Computed values

At the LDA level, Ti2Ag [I4/mmm] (-1.5% uniaxial strain along [110]) shows a lattice parameter along the a axis of 2.836 Å, a lattice constant c of 11.91 Å, a crystal density of 7.058 g/cm³, an average nearest-neighbour interatomic distance of 2.763 Å, a shortest Ti–neighbor distance in the first coordination shell of 2.726 Å and a longest center-to-vertex distance in the Ti coordination polyhedron of 2.877 Å. Experimentally, unstrained Ti2Ag (MoSi2 type (C11b), I4/mmm) has a = 2.96, c = 11.85 Å (converted to the accepted unit cell).